DFT results

At the DFT (r2SCAN) level, TaNb9 (P4/mmm) shows a calculated band gap of 0.00 eV.

According to HISS+SOC, the (11-20) facet of CdZn4Se4Te (R3m) (4.1 Å film) has a calculated band gap of 3.51 eV.